Calculated properties

compound & method & remark & result \\
\hline
amorphous Si$_{33.9}$Sr$_{4.2}$O$_{41.5}$N$_{20.4}$ & r2SCAN with HSE06's shift & a learned potential made the glass & theoretical optical gap E$_{opt}$ from Tauc extrapolation 5.14 eV; n at 633 nm 1.650 \\
amorphous lanthanum silicon hafnium oxide (La$_{0.6}$Si$_{0.33}$Hf$_{0.07}$O$_{1.7}$) & DFT (r2SCAN) & a learned potential made the glass & static relative permittivity ε$_r$ 18.1 \\
amorphous Hf$_{20.6}$Ba$_{9.9}$Si$_{7.4}$La$_{3.3}$O$_{34}$N$_{24.7}$ & r2SCAN with HSE06's shift & a learned potential made the glass & theoretical optical gap E$_{opt}$ from Tauc extrapolation 3.41 eV; n at 633 nm 2.156 \\
amorphous hafnium aluminum lanthanum tantalum oxide (Hf$_{0.48}$Al$_{0.24}$La$_{0.16}$Ta$_{0.12}$O$_{1.86}$) & r2SCAN+rVV10 & a learned potential made the glass & density 7.608 g/cm^3; elastic modulus (E) 124 GPa; avg. CN of cations 6.10; average bond distance 2.121 Å; formation energy per atom -3.55 eV/atom \\
amorphous As-S-Se-Sb (38 at.% S, 13 at.% Se and 7 at.% Sb, balance As) & DFT (r2SCAN) & a learned potential made the glass & static relative permittivity ε$_r$ 12.2 \\
amorphous S-Sb-Ge (24 at.% Sb and 5 at.% Ge, balance S) & r2SCAN+rVV10 & a learned potential made the glass & density 3.411 g/cm^3; elastic modulus (E) 18.0 GPa; average bond distance 2.366 Å; formation energy per atom -0.126 eV/atom \\
amorphous Sb22Ge13Se65 & r2SCAN+rVV10 & a learned potential made the glass & density 4.711 g/cm^3; elastic modulus (E) 16.1 GPa; ⟨CN⟩ 2.55; average bond distance 2.521 Å; formation energy per atom -0.183 eV/atom \\
amorphous Ge37Sb25Te38 & r2SCAN with HSE06's shift & a learned potential made the glass; this method failed a lab check: Tauc gap, between like materials & theoretical optical gap E$_{opt}$ from Tauc extrapolation 0.261 eV \\